First-principles data

formula & space group & case & method & remark & result \\
\hline
the reaction MoH2Cp2* → MoHCp2* + H* on Mo(110) precovered with 11.4 H per nm² & - & 1.75 nm² cell & r²SCAN+rVV10//rev-vdW-DF2 & the same calculation in rev-vdW-DF2 missed its lab check on clean surfaces' barriers & E_TS relative to the gas-phase reactant -3.36 eV \\
the reaction NH3* → NH2* + H* on Ru(0001) precovered with 1.3 dmbd per nm² & - & 1.59 nm² cell, dmbd: 2,3-dimethylbutadiene & optB88-vdW//rev-vdW-DF2 & the same calculation in rev-vdW-DF2 missed its lab check on clean surfaces' barriers; any barrier to entering the layer is left out & E_TS relative to the gas-phase reactant 0.23 eV \\
bare amorphous InGaZnO4 & - & C atom (bonded to 3 H and Si; C-Si 1.85 Å) of intact adsorbed SiMe3(NHSiMe3), coverage 0.86 per nm² & HSE06 ΔSCF on r²SCAN+rVV10 geometries & not checked against measurements; one small patch, and a learned potential made the glass; a bond of the surface opens & core-level C 1s binding-energy shift (relative to C bonded to 3 H and Si in gaseous SiMe3(NHSiMe3)) -0.16 eV \\
α-quartz SiO2 & P3221 & C on O's site, charge -1, spin 1/2, about C1 symmetry, nucleus: O with 2 Si at 1.59 to 1.65 Å, 2.82 Å from the atom with the most spin & HSE06 & - & ¹⁷O principal hyperfine coupling constant (smallest in magnitude) -12.0 MHz; intermediate-magnitude principal value of the ¹⁷O hyperfine tensor -12.2 MHz; ¹⁷O HFC principal value A_ii (greatest in magnitude) -22.6 MHz; core-polarisation term of the isotropic ¹⁷O HFCC 2.39 MHz \\
antipolar o-Hf0.5Zr0.5O2 (Pbca) with 6.25% Al cation substitution compensated by 1.56% vacancies on the O sublattice & - & in-plane cell vectors of the polar phase's (111) plane scaled by +3% biaxial strain, own orientation of lowest energy, one special quasi-random Hf15Zr15Al2O63 cell & PBEsol & not checked against measurements & theoretical E_gap (counting any defect levels) 3.76 eV \\
MoSi2 & I4/mmm & free-standing 1.65 nm diameter [100] nanowire, 51 atoms per repeat, as Mo17Si34 & r²SCAN & - & proportion of bulk bonds up to 3.13 Å long missing from the unrelaxed as-cut structure 16 %; ratio of undercoordinated to total atoms N_uc/N_tot for the ideal bulk truncation 45 % \\
reaction CF2Br(g) → CFBr(g) + F(g) & - & - & ωB97M-V//ωB97X-D3(BJ) & not checked against measurements & bond cleavage energy at 0 K 3.99 eV \\
CuAu-type InGaAs2 & - & Ni interstitial migration, an ordered alloy, path: the lowest for long-range travel, charge 0 & PBEsol & not checked against measurements & migration barrier E_m 0.44 eV \\
Tc–Te pair (neutral atoms, isolated) & - & lowest electronic state identified & scalar-relativistic r²SCAN & - & E_HOMO at R = 0.8 Å -3.43 eV; E_HOMO at R = 0.9 Å -4.49 eV; E_HOMO at R = 1 Å -4.98 eV; E_HOMO at R = 1.1 Å -4.88 eV; E_HOMO at R = 1.2 Å -4.49 eV; E_HOMO at R = 1.3 Å -3.81 eV \\
Nb–Tc pair (neutral atoms, isolated) & - & lowest-energy spin-unrestricted solution found & scalar-relativistic MP2 & unlike r2SCAN's & N_α − N_β at R = 0.45 Å 0.00; N_α − N_β at R = 0.5 Å 0.00; N_α − N_β at R = 0.6 Å 0.00; N_α − N_β at R = 0.7 Å 0.00 \\
gaseous CMe4 & - & name: neopentane & ωB97X-D3(BJ) & - & R_C–H 1.103 Å; d(C–C) 1.536 Å \\
silyl-transfer reaction NbCl5 + SiH2Cl2 → Nb(SiHCl2)Cl4 + HCl in the gas phase & - & - & ωB97X-D3(BJ) & - & activation entropy at 298 K and 1 bar relative to the separated reactants on the singlet surface -170.1 J/(mol K); zero-point vibrational energy contribution to the enthalpy of activation from separated reactants along the singlet path -4.1 kJ/mol \\
gaseous AsH2(NEtMe) & - & name: (ethylmethylamino)arsine & binary-encounter-Bethe (BEB) theory on Hartree-Fock orbitals with an ωB97M-V threshold & not checked against measurements & total ionisation cross section σ_ion for 10 eV electrons 0.302 Å²; total ionisation cross section σ_ion for 12 eV electrons 1.02 Å²; total ionisation cross section σ_ion for 15 eV electrons 2.44 Å²; total ionisation cross section σ_ion for 20 eV electrons 5.73 Å²; total ionisation cross section σ_ion for 30 eV electrons 10.5 Å²; total ionisation cross section σ_ion for 50 eV electrons 14.3 Å² \\
amorphous Al2O3 with 7.2 OH per nm² & - & reaction O-H* + AsH3 → O-AsH2* + H2, 1.11 nm² cell, gas at 10 Pa & transition-state theory on ωB97M-V//r²SCAN+rVV10 & r2SCAN+rVV10 missed its lab check on sticking probabilities; a lower path may exist; a product has no bond to the surface, and might desorb; includes a surface proton's move; one patch of a glass that a learned potential made; the slab has a lower form & log10 of the rate constant of the reverse reaction in s⁻¹ at 250 °C -3.0 \\
cubic NiAl (nickel monoaluminide) & No. 221 & Nb on Ni's site at the antiphase boundary on (110), fault vector 1/2[1-11], slid laterally off the ideal configuration & PBEsol on r²SCAN geometries & not checked against measurements & segregation energy at the site closest to the fault plane (negative = bound) -0.537 eV \\
tetragonal TiAl (titanium aluminide) & No. 123 & B trapped at a vacancy of Ti, B coordinated by 4 Ti and 8 Al, vacancy formation energy included, B referenced to α-rhombohedral boron and removed Ti to elemental Ti & RPBE on rescaled r²SCAN geometries & not checked against measurements; run without spin, though r2SCAN would give the crystal moments & heat of solution without zero-point correction 1.74 eV \\
an isolated pair of neutral C and Cl atoms & - & lowest electronic state found, positive if the Cl end is positive & scalar-relativistic r²SCAN & - & dipole moment at a separation of 1.4 Å 2.60 D \\
Mo(110) under a methylated silica monolayer that faces it with 4 methyl groups per Si8O12 cell & - & representing a low-k dielectric & r²SCAN & not checked against measurements; an idealized interface & work of adhesion 0.036 J/m^2 \\
the reaction 8/3 IrAl(s) + Ir(acac)(CO)2(g) → 4/3 Al2O3(s) + 11/3 Ir(s) + 21/4 C(s) + 7/4 CH4(g) & - & acac: acetylacetonate & r²SCAN+rVV10//rev-vdW-DF2 & this method missed its lab check, putting depositions too far uphill & ΔE_rxn (electronic) -12.01 eV; reaction free energy at 200 °C with each gas at 1 bar -11.65 eV; reaction free energy at 300 °C with each gas at 1 bar -11.56 eV; reaction free energy at 400 °C with each gas at 1 bar -11.46 eV \\
gas-phase dissociation GeCl3(OSiH3)⁺ → GeCl3 + SiH3O⁺ (rearranged) & - & - & ωB97M-V//ωB97X-D3(BJ) & not checked against measurements; the ion is at best metastable & ΔE_diss(0 K) -0.10 eV \\
Si3Ge (P-4m2) at a substitutional Te doping level of 1.5×10²¹/cm³ (12.5% of Ge positions) & - & neutral dopants arranged periodically in an ordered alloy, fixed undoped r2SCAN cell, without spin-orbit interaction & r²SCAN & the same calculation in HSE06 missed its lab check & theoretical E_g(doped) − E_g(undoped), taken between host-like band edges -0.353 eV \\
pristine W(110) & - & MoCl5 adsorbed on a full inhibitor layer of methanesulfonic acid (bound by MeSO3H → CH3SO3* + ½ H2; 6.1 per nm²), in-plane cell area 1.48 nm² & optB88-vdW//r²SCAN+rVV10 & not checked against measurements; the adsorbed precursor is ionized, so this holds only at about one per cell & E_ads of the molecule (negative = bound) -1.87 eV \\
amorphous ternary oxide containing gallium and zinc in a mole ratio of 5 to 1 & - & Ga atom (bonded to 5 O; 3.84 Å from the defect) at an O vacancy holding two H (charge +2; as one H on metal and a hydroxyl; the missing O was bonded to 2 Ga and 2 Zn; nearest metals Ga at 1.8 Å, Zn at 2.2 Å, Ga at 2.3 Å, Zn at 2.5 Å and Ga at 3.2 Å) & r²SCAN & not checked against measurements; a learned potential made the glass; without the cell's charged background, about 0.2 eV higher per unit of positive charge; with the core hole its sign may differ & ΔE_B(Ga 1s, initial state) with respect to the pristine-film Ga average -0.33 eV; initial-state chemical shift of the Ga 1s XPS binding energy from the same atom's defect-free value 0.07 eV \\
bare rutile TiO2(110) & - & reaction SiMe3(NMe2) → SiMe3* + NMe2* (dissociative adsorption), in-plane supercell area 1.15 nm² & r²SCAN+rVV10 & sensitive to the slab's thickness & q_B(reacting Ti, TS) 2.32 e; q_B(reacting O, TS) -1.25 e; q_B(reacting Si, TS) 2.93 e; q_B(reacting N, TS) -1.30 e \\